| Formula | Method | Remark | Reaction enthalpy for bond cleavage at 298 K [kJ mol⁻¹] |
|---|---|---|---|
| gas-phase reaction Cu(iPrCp) → Cu + iPrCp | r2SCAN-D4//PBE0-D3(BJ) | not checked against measurements | 207.1 |
| gas-phase reaction Ru(OAc)2 → Ru(OAc) + OAc | r2SCAN-D4//PBE0-D3(BJ) | not checked against measurements | 441.6 |